Calculated properties

When ScTlGeCl6 (P312) is calculated with PET-OMat-S (machine-learned potential), the bulk elastic modulus is 16 GPa.

We ran PBEsol on Ag4In2Zn (C2/m) and found that its bulk elastic modulus is 87 GPa.

When La4RuZn2 (C2/m) is calculated with PET-OMAD-S (machine-learned potential), the bulk elastic modulus is 54 GPa.

We ran PBEsol on PdSbSr (I4_1md) and found that its bulk elastic modulus is 65 GPa.

We ran SevenNet-0+D3(BJ) (machine-learned potential) on Bi4La3LuO4S8 (I4mm) and found that its bulk elastic modulus is 71 GPa.

We ran PBEsol on ordered Sr0.5Ca0.5SeS (Pnc2) and found that its bulk elastic modulus is 53 GPa.

We ran MACE-MPA-0 (machine-learned potential) on ordered Cd0.125Hg0.125Zn0.75Te0.375Se0.625 (Cm) and found that its bulk elastic modulus is 46 GPa.

We ran EAM (force field) on AlNiPt (Pnma) (remark: doubtful: it relaxed to a cell whose proportions differ from the given one's by over 8%) and found that its bulk elastic modulus is 163 GPa.

When AlBiO4 (Cmmm) is calculated with r2SCAN, the bulk elastic modulus is 195 GPa.

We ran PBEsol on Ni3O6Tl (C2/m) and found that its bulk elastic modulus is 64 GPa.

When AlInLa (P-6m2) is calculated with PBEsol, the bulk elastic modulus is 63 GPa.

We ran MACE-MPA-0 (machine-learned potential) on AcO6ScTe (P312) and found that its bulk elastic modulus is 117 GPa.

We ran r2SCAN on TiCuNi4 (R3m) and found that its bulk elastic modulus is 202 GPa.

When Mg2GeSe4 (I-42m) is calculated with PBEsol, the bulk elastic modulus is 28 GPa.

When YScIn2N4 (P4mm) is calculated with PBEsol, the bulk elastic modulus is 178 GPa.

When AgSbS3 (C2/m) is calculated with PET-OMat-S (machine-learned potential), the bulk elastic modulus is 32 GPa.